Calculated properties

crystal; symmetry; case; theory; remark; result
Ruddlesden-Popper Sr4Sn3O10; -; stress-free, space group P21/c; r2SCAN+rVV10; "not checked against measurements; the Ruddlesden-Popper cell can't hold tilts that may lower it"; "share of O in the valence band edge 0.95; share of O in the conduction band edge 0.47; share of Sn in the conduction band edge 0.46; share of Sr in the conduction band edge 0.07"
tetrakis(dimethylamino)tin(IV) adsorbed on clean aluminum(111); -; associative (non-dissociative) adsorption at 0.91 nm⁻²; r2SCAN+rVV10; "partly dissociated, with a bond stretched by over 18%; at best metastable, as a reacted form is lower in r2SCAN+rVV10; some Bader basins are ill defined"; net Bader charge on the adsorbate -1.41 e
substitution of C2H4NO2⁻ for H2O in aqueous [Ti(H2O)6]³⁺ to form [Ti(C2H5NO2)(OH)(H2O)4]²⁺; -; ligand, in any protonation state: glycinate; PBE0-D3(BJ)/SMD//B3LYP-D4 with 12 explicit outer waters; "the same calculation in ωB97M-V/SMD missed its lab check; the method's mean absolute error on like measurements is 3.3 log units"; log10 of the binding constant at 25 °C 9.0
antiferrodistortive strontium titanate; -; substitutional Os impurity at the Ti site, net magnetization 2 μB (q = +2), 3 μB (q = +1); HISS + one-dimensional multiphonon theory with HSE06 coupling; "depends on the cell's size; may include a distortion of the host itself; from an extrapolated curve; such values missed their lab check badly, and real capture can be far faster"; direct multiphonon capture cross-section at 300 K (hole capture at charge +1) 6.4e-17 cm²
a single Pt adatom on Ag(110); -; -; RPBE; "the same calculation in r2SCAN+rVV10 missed its lab check on barriers; the adatom is metastable, as it's lower once it enters or rearranges the surface"; "hopping diffusion barrier in the second easiest direction 1.568 eV; barrier for exchange with a surface atom 0.237 eV"
Nb4N3; I4/mmm; vacancy-mediated Zn diffusion, substituting for Nb, as a complex with a vacant Nb site; r2SCAN; -; "Bader charge of Zn (in the lowest state) 0.44 e; magnetic moment of Zn (in the lowest state) 0 μB; relaxation volume (in the lowest state) -3.8 Å³; shortest Zn-N distance (in the lowest state) 2.27 Å; shortest Zn-Nb distance (in the lowest state) 2.78 Å"
reaction in which H2O2 oxidises the Ge–Ge bond of the germanium model fragment Ge(OH)2F-GeH3 in an aqueous medium; -; alternative path (not the lowest found) via multi-step oxidation, 3 extra explicit waters, 1 M etchant; LC-ωPBE-D3(BJ)/SMD//B3LYP-D4; "this method missed its lab check; ωB97M-V's barriers for Ge and SiGe are far above those from measured etch rates"; Gibbs energy barrier at 25 °C (largest rise from the reactants or any minimum reached first) 141.1 kJ/mol
CoSi (cobalt monosilicide); P2_13; B20 structure, tensile strain along [100] with all other stress components zero; r2SCAN; -; true tensile stress (at 30% tensile strain) 18.9 GPa
zinc-blende GaAs; F-43m; Cu on Ga's site next to a vacancy of As, charge -1, atom: Ga with 3 As at 2.51 to 2.62 Å and 1 Ga at 2.95 Å, 2.0 Å from the defect; r2SCAN; the vacancy's electrons may be shared out unevenly; "Bader charge of Ga (ground state) 0.45 e; change in the Bader charge of Ga (from the perfect crystal) -0.22 e"
adsorbate-free Ni (111) facet; -; "O atom (in C5MoO5; bonded to C; one of 2 alike) of reacted Mo(CO)6 (split into C5MoO5 (on Ni) and CO (on Ni)), adsorbed at a surface density of 1.20 × 10¹⁴ per cm²"; r2SCAN on r2SCAN+rVV10 geometries; other products may be lower; Bader charge of O (ground state) -1.11 e
gas-phase OA reaction Rh(hfac)(CO)2 + HCl ⟶ RhH(hfac)Cl(CO)2; -; hfac: hexafluoroacetylacetonate; transition-state theory with Eckart tunneling on ωB97M-V//ωB97X-D3(BJ); "this method missed its lab check on rates; may be far slower at low pressure"; "log10 of the reaction probability per collision (100 °C, high-pressure limit) -16.9; log10 of the reaction probability per collision (200 °C, high-pressure limit) -14.1; log10 of the reaction probability per collision (300 °C, high-pressure limit) -12.3; log10 of the reaction probability per collision (400 °C, high-pressure limit) -11.0"
homogeneous gas reaction MoF5 + SiCl3 → MoF4 + SiCl3F (abstraction route); -; -; ωB97X-D3(BJ); -; "Mo-F distance (reacting bond in the first reactant) 1.81 Å; Mo-F Mayer bond order (reacting bond in the first reactant) 0.96; Hirshfeld charge on the Mo in the first reactant 1.08 e"
amorphous indium-gallium oxide (2:1 In:Ga); -; O atom (bonded to 3 In and 1 Ga at 1.85 to 2.57 Å), no defects, quench #5; r2SCAN; "such values missed their lab check; a learned potential made the glass"; "quadrupole coupling C_Q of ¹⁷O -2.28 MHz; field-gradient asymmetry η 0.54"
adsorbate-free Cu (100) facet; -; "surface Cu atom (bonded to 8 Cu, and to Cl and Zr of the adsorbate; 0.1 Å above the adsorbate-free surface's top heavy atom; one of 4 alike) beside intact adsorbed ZrCl4, adsorbed at a surface density of 0.99 × 10¹⁴ per cm²"; RPBE ΔSCF on r2SCAN+rVV10 geometries; its lab check passed, but had no case like this; "core-level Cu 2p3/2 binding energy (from the Fermi level, calibrated to one measured line) 932.51 eV; core-level Cu 2p3/2 binding-energy shift (relative to the substrate's own line) -0.30 eV"
antipolar orthorhombic (Pbca) HfO2 with Gd on 12.5% of the cation sites and F on 6.25% of the anion sites; -; stress-free, one quasi-random Hf28Gd4O60F4 cell; r2SCAN+rVV10; not checked against measurements; "shortest edge of the pseudocubic cell 5.057 Å; middle edge of the pseudocubic cell 5.116 Å; longest edge of the pseudocubic cell 5.258 Å"
Q³ α-cristobalite SiO2(101) surface (4.9 SiOH nm⁻²); -; those unreacted O-H bonds that were held in place (2 per cell) around the step O-H* + Si(nPr)(OMe)3 → O-Si(nPr)(OMe)2* + MeOH, 1.6 nm² surface cell; finite-field PBEsol; "not checked against measurements; the product may have lower forms; each bond is taken as a local mode"; summed infrared intensity of their stretches (after the step, field normal to the surface) 11 km/mol
interstitial O near the interface of amorphous HfO2 on amorphous InGaZnO4; -; 4.5 Å into the amorphous InGaZnO4 from interface 2, bonded to 2 O at charge +2, bonded to 1 In + 2 Zn at charge -2; HSE06; "one site in one model; not converged with the cell's size; this method missed its lab check"; effective correlation energy U (charge +1) 0.79 eV
ordered Hf0.5Zr0.5O2; Pc; defect pair of a substitutional N impurity at the O site and a substitutional Ta impurity at the Hf site, polar o-phase, alternating Hf/Zr (001) layers, q = -2, 4-coordinate O site, defect point group C1; PBEsol at r2SCAN's lattice; -; bond length N-Ta (at the defect) 1.980 Å
amorphous In-Ga-Zn oxide (In:Ga:Zn = 2:3:1); -; "O atom (bonded to 2 In and 1 Ga; to 2 In, 1 Ga and 1 Zn without the defect; 1.78 Å from the defect) at interstitial H (charge -1; as a hydroxyl; nearest metals Zn at 2.4 Å, Ga at 2.6 Å, In at 2.7 Å, In at 2.8 Å and Ga at 3.0 Å)"; r2SCAN; "such values missed their lab check; a learned potential made the glass; it may ionize in a larger cell; metals trap two of the electrons, and in HSE06 such forms are almost never as stable as charge +1"; "quadrupole coupling C_Q of ¹⁷O 3.92 MHz; field-gradient asymmetry η 0.65"
rearranged form of bare monoclinic HfO2(001), then modified (added HCl: 5.7 per nm²); -; recoil ejection of HfCl from the surface, outward-normal kick to the whole HfCl group, 5 Hf-O and 1 Hf-Cl bonds to the surface, Hf 2.21 Å below the highest atom, 1.06 nm² cell, 0 K; r2SCAN; -; mean Bader charge of the O bonded to it (before the kick) -1.32 e
alpha-alumina; R-3c; defect pair of a substitutional Ga impurity at the Al site and a substitutional Ge impurity at the Al site, charge 0, spin 1/2, about C3 symmetry, nucleus: Ga with 6 O at 1.90 to 2.05 Å, part of the defect, 2.79 Å from the atom with the most spin; PBEsol on HSE06 geometries; this charge is never the stable one; "quadrupole coupling eQVzz/h of ⁶⁹Ga 11.1 MHz; net spin on the atom (in its Voronoi cell) -0.001 electrons"
BN; P63mc; cleavage on the (10-10) plane, wurtzite structure, cut between atomic planes 1.47 Å apart, with B and N outermost on both sides; r2SCAN; on a k-mesh that may miss the band edges; "computed band gap (at a rigid opening of 0.15 Å) 5.79 eV; computed band gap (at a rigid opening of 0.3 Å) 5.66 eV; computed band gap (at a rigid opening of 0.41 Å) 5.16 eV; computed band gap (at a rigid opening of 0.45 Å) 4.94 eV; computed band gap (at a rigid opening of 0.6 Å) 4.21 eV; computed band gap (at a rigid opening of 0.8 Å) 3.52 eV"
rutile (titanium dioxide); -; substitutional Zn impurity at the Ti site, charge -1, spin 1/2, about Cs symmetry, nucleus: O with 2 Ti at 2.09 Å and 1 Zn at 2.11 Å, with the most spin; HSE06; this charge is never the stable one; "principal ¹⁷O hyperfine value (smallest in size) 79.8 MHz; principal ¹⁷O hyperfine value (middle in size) 80.2 MHz; principal ¹⁷O hyperfine value (largest in size) -312 MHz; core-polarization part of the isotropic ¹⁷O hyperfine coupling 113 MHz"
diamond cubic Si; Fd-3m; S on Si's site next to S on Si's site, in its lowest form at each charge; HSE06; -; "transition level above valence band (+1/0) 1.03 eV; pressure coefficient of the transition level's height above the valence band (+1/0) -11 meV/GPa; pressure coefficient of the transition level's depth below the conduction band (+1/0) -7 meV/GPa"